crystal & case & functional & remark & result \\
\hline
clean TiN(100) & reaction Mo(CO)6 → Mo(CO)5* + CO* at a full inhibitor layer of ethanethiol (bound by EtSH → C2H5S* + ½ H2; 5.0 per nm²), cell footprint 1.78 nm² & optB88-vdW//r2SCAN+rVV10 & not checked against measurements & transition-state energy relative to the separated reactants 1.68 eV; change in transition-state energy due to the inhibitor (inhibited − uninhibited, most favorable site on each) 2.50 eV; energy change of reaction from isolated reactants to adsorbed products 0.42 eV \\
bare Ru(0001) & reaction HfCp(NMe2)3 → C11H22HfN3* + H* (by C-H scission; HfCp(NMe2)3 = (cyclopentadienyl)tris(dimethylamido)hafnium) at a full inhibitor layer of octylphosphonic acid (bound by OctPO3H2 → PC8H18O3* + ½ H2; 5.7 per nm²), 1.57 nm² cell, gas at 10 Pa & transition-state theory on r2SCAN+rVV10 & not checked against measurements; a structure isn't fully relaxed; a surface atom is drawn up, over an unknown barrier; from a constrained structure, not a true saddle; the final products' energy is unknown; with estimated vibrations & common logarithm of the net per-site reaction rate in s⁻¹ at 150 °C, competition from other reactions ignored -107.1; common logarithm of the net per-site reaction rate in s⁻¹ at 250 °C, competition from other reactions ignored -88.0; common logarithm of the net per-site reaction rate in s⁻¹ at 350 °C, competition from other reactions ignored -74.9 \\
unpassivated (010)-oriented NiSi (Pnma axes, with b the smallest lattice constant) & reaction Ru(tmm)(CO)3 → Ru(tmm)(CO)2* + CO* (Ru(tmm)(CO)3 = tricarbonyl(trimethylenemethane)ruthenium) at a full inhibitor layer of butanethiol (bound by BuSH → C4H9S* + H*; 4.4 per nm²), less one molecule per cell,, surface cell area 1.13 nm², p = 10 Pa & transition-state theory on rev-vdW-DF2//r2SCAN+rVV10 & not checked against measurements; the reference layer relaxed to a lower form; the slab has a lower form; with estimated vibrations & E$_{a}$(from adsorbed state, 250 °C) in the Arrhenius rate law 2.31 eV; log10[k(250 °C)/s⁻¹] for the adsorbed precursor state reacting -11.3; log10 of the backward rate constant (s⁻¹) at 250 °C -1.2; log₁₀ of the forward reaction rate per surface site (s⁻¹) at 250 °C, back reaction ignored -23.9 \\
a-HfO$_{2}$ (6.7 OH/nm²) & diethylzinc adsorbed on a full inhibitor layer of butanethiol (bound by BuSH + OH* → C4H9S* + H2O; 3.3 per nm²), less one molecule per cell,, cell footprint 1.19 nm² & rev-vdW-DF2//r2SCAN+rVV10 & not checked against measurements; one patch of a glass that a learned potential made & adsorption energy of the intact molecule, negative when bound -0.55 eV \\
(2×1)-O/W(110) with 1/2 ML of O at 3-fold sites & HfCl4 adsorbed on a full inhibitor layer of (dimethylamino)trimethylsilane (bound by SiMe3(NMe2) → SiC3H9* + C2H6N*; 1.2 per nm²), less one molecule per cell,, surface cell area 1.70 nm², p = 10 Pa & transition-state theory on rev-vdW-DF2//r2SCAN+rVV10 & not checked against measurements; with estimated vibrations & log10 of the equilibrium fractional coverage by the intact molecule at 250 °C, ignoring reactions 0.0 \\
dried amorphous SiO2, with strained, exposed Si and 1.4 free OH per nm² & reaction O-H* + HfCl4 → O-HfCl3* + HCl, 1.45 nm² cell, gas at 10 Pa & transition-state theory on ωB97M-V//r2SCAN+rVV10 & r2SCAN+rVV10 missed its lab check on sticking probabilities; a lower path may exist; one patch of a glass that a learned potential made; the slab has a lower form; with estimated vibrations & common logarithm of the net per-site reaction rate in s⁻¹ at 150 °C, competition from other reactions ignored 1.3; common logarithm of the net per-site reaction rate in s⁻¹ at 250 °C, competition from other reactions ignored 2.0; common logarithm of the net per-site reaction rate in s⁻¹ at 350 °C, competition from other reactions ignored 1.6; common logarithm of the net per-site reaction rate in s⁻¹ at 450 °C, competition from other reactions ignored 1.4 \\
bare copper(111) & reaction Co(CO)3(NO) → O* + C3CoNO3*, cell footprint 0.88 nm² & r2SCAN+rVV10 & - & zero-point energy correction to the transition-state energy relative to the separated reactants -0.09 eV \\
model native oxide of Mo: a-MoO$_{3}$, 4.1 OH nm⁻² & reaction Ru(PhEt)(Et-chd) → C16H21Ru* + H* (by C-H scission; Ru(PhEt)(Et-chd) = (1-ethyl-1,4-cyclohexadiene)(ethylbenzene)ruthenium), surface cell area 1.46 nm², p = 10 Pa & transition-state theory on r2SCAN+rVV10 & this method missed its lab check on sticking probabilities; a lower path may exist; an upper limit; from a constrained structure, not a true saddle; its electronic state is in doubt; one patch of a glass that a learned potential made; with estimated vibrations & log10 of the frequency factor for reaction of the adsorbed molecule in s⁻¹ at 250 °C 13.1; log10[k(250 °C)/s⁻¹] for the adsorbed precursor state reacting -2.9 \\